Computed values

## clean (110)-oriented NiAl surface, HfCl4 adsorbed on a full inhibitor layer of aniline (bound by aniline → C6H6N* + ½ H2; 4.3 per nm²), less one molecule per cell,, A = 0.92 nm² per cell
transition-state theory on optB88-vdW//r²SCAN+rVV10 results
remark: not checked against measurements; with estimated vibrations
Arrhenius E$_{des}$ for intact molecular desorption at 250 °C: 0.67 eV
log10 of the molecular desorption rate constant in s⁻¹ at 150 °C: 8.4
log10 of the molecular desorption rate constant in s⁻¹ at 250 °C: 9.9
log10 of the molecular desorption rate constant in s⁻¹ at 350 °C: 10.9